Q: What does DFT (r2SCAN) give for the neutral nickel vacancy in V2Ni2Pt (Immm, no. 71)?
A: The change in total cell magnetization due to one vacancy is 0.29 Bohr magnetons.

Q: What does DFT (r2SCAN) give for the neutral oxygen vacancy in NiSc3O6 (P-1, no. 2)?
A: The change in total cell magnetization due to one vacancy is 2 Bohr magnetons.

Q: What does r²SCAN+rVV10 give for the neutral selenium vacancy in LiAcMo6Se6S2 (P1, no. 1)?
A: The change in total cell magnetization due to one vacancy is 0.00 Bohr magnetons.

Q: What does DFT (r2SCAN) give for the neutral oxygen vacancy in SrLa5Al8Th2O24 (P-4m2, no. 115)?
A: The change in total cell magnetization due to one vacancy is 0.00 Bohr magnetons.

Task: estimate the DFT (r2SCAN) result for the neutral nitrogen vacancy in YAl4N5 (R3m, no. 160).
Answer: change in total cell magnetization due to one vacancy 1 Bohr magnetons

Task: estimate the DFT (r2SCAN) result for the neutral sulfur vacancy in Hf2S3 (C2/m, no. 12).
Answer: change in total cell magnetization due to one vacancy 0.00 Bohr magnetons

Task: estimate the r²SCAN+rVV10 result for the neutral germanium vacancy in GeSiTe3 (P-31m, no. 162).
Answer: change in total cell magnetization due to one vacancy 0.00 Bohr magnetons

Q: What does DFT (r2SCAN) give for a neutral N vacancy in Al18AsN17 (I-42d)?
A: The change in total cell magnetization due to one vacancy is 1 Bohr magnetons.